According to PBEsol, a neutral H interstitial in LaCu3Ga4 (P4/mmm) (32-atom cell) has a near-Fermi-level density of states (DOS, window half-width ≈ 0.4 eV) of 0.420 states/eV per atom.
At the r2SCAN level, MoTa2AlC3 (Cm, No. 8) shows a V/N of 12 Å³ per atom.